r²SCAN run on SmPd₂In (space group No. 225) (remark: 4f moments left out) finished: magnetic moment per atom = 0.00 μ_B/atom
r²SCAN run on LiTa₂NSe₂ (space group No. 166) finished: B0 = 125 GPa
r²SCAN run on SrAg₂(CN)₄ (space group No. 139) finished: computed minimum direct energy gap = 2.60 eV
r²SCAN run on brownmillerite Sr₂CoGaO₅ (space group No. 46) finished: formation energy from the elements = -2.34 eV/atom
r²SCAN run on Th(SO₄)(SeO₄) (space group No. 119) finished: crystal density = 4.86 g/cm3, cohesive energy Ec = 5.02 eV/atom
AFQMC on the volume (against r²SCAN+rVV10) run on AlB₃O₆ (space group No. 162) finished: relative AFQMC correction to the equilibrium volume = 2.0 %
r²SCAN+rVV10 run on LiTaSe3 (space group Pnma), no spin finished: cell volume per atom = 24.5 Å3/atom
r²SCAN run on Cu2HgS2 (space group P21/c) finished: magnetic moment per atom = 0.00 μ_B/atom
r²SCAN run on La2GaPS6 (space group Pc) finished: B0 = 48 GPa
PET-OMat, by classical dynamics run on CaMn₂F₆ (space group No. 12), element: F, temperature: 800, vacancies: 2 finished: log₁₀ Dtr of F (or upper bound) at 800 K for a vacancy fraction of 2% on its sublattice (universal-potential MD) = -5.93 cm²/s, log₁₀ F-ion conductivity (or upper bound) at 800 K with 2% F vacancies from MD with a universal interatomic potential = -0.63 S/cm, Arrhenius activation energy of fluorine diffusivity with 2% of fluorine sites unoccupied from MD simulations using a foundation potential = 0.63 eV
r²SCAN+D4 run on HgPt₂O₄ (space group No. 88), no spin finished: cell volume per atom = 12.5 Å3/atom
GGA-PBE run on NaLuSi₂O₆ (space group No. 15) finished: crystal density = 4.60 g/cm3, decomposition energy (negative if stable) = 1 meV/atom, cohesive energy Ec = 6.20 eV/atom
GGA-PBE run on IrSi₃P₃ (space group No. 8) finished: cell volume per atom = 16.9 Å3/atom
r²SCAN run on PtGeS (space group Pmn21) finished: cell volume per atom = 17.7 Å3/atom
r²SCAN+U run on Ca3Ni4O8 (space group R-3m) finished: cell volume per atom = 11.3 Å3/atom
r²SCAN run on LuReOsSi₂ (space group No. 119) finished: max. atomic moment = 0.27 Bohr magnetons, μ_0M_s = 0.10 T, absolute spin polarisation at the Fermi level = 3 %, magnetic energy difference ΔE = E_other − EFM (lowest-energy other order) = 5.6 meV per magnetic atom
rev-vdW-DF2 run on Tl₃SI (space group No. 12) finished: crystal density = 7.55 g/cm3
r²SCAN+rVV10 run on RbBiCo2O5 (space group Cmc21) finished: cell volume per atom = 14.7 Å3/atom
HSE run on NaCu₂VSe₄ (space group No. 111) finished: computed band-gap energy = 1.65 eV
r²SCAN+U run on Rb₂NaCoF₆ (space group No. 225) finished: formation energy from the elements = -2.78 eV/atom
r²SCAN run on Cs2Sn5Xe3S10 (space group C2/m) finished: cell volume per atom = 29.5 Å3/atom
r²SCAN run on BaCu₂S₂ (space group No. 69) finished: magnetic moment per atom = 0.00 μ_B/atom
r²SCAN run on ZrIrGa₂ (space group No. 63), no spin finished: crystal density = 10.57 g/cm3, cohesive energy Ec = 5.39 eV/atom, Fermi-level density of states = 0.37 per eV per atom
r²SCAN+rVV10 run on Tl₂SnS₃ (space group No. 12) finished: gravimetric O₂ uptake in the first step = 15.4 %